Computed values

[BLYP] hexagonal WC (P-6m2): elastic stiffness coefficient c33 = 871 GPa, elastic stiffness coefficient c44 = 261 GPa, elastic stiffness coefficient c66 = 214 GPa [experiment: C33 972 GPa (single crystal), C44 328 GPa (single crystal)]
[r2SCAN0] BaLa₂In₂Se₇ (No. 55), structure from r2SCAN with the rVV10 vdW correction: theoretical energy band gap = 2.44 eV